Calculated properties

uncovered amorphous HfO$_2$ surface, etch step *OH + *OH → *O + H2O(g) (H2O forming from OH and a neighbouring OH; once the site has reacted with 2 HCl), 1.19 nm² surface cell by rev-vdW-DF2//r2SCAN+rVV10 (remark: not checked against measurements; one patch of a glass that a learned potential made; the initial surface may have a lower form) => activation energy barrier 1.12 eV, reverse activation energy from the adsorbed products 0.35 eV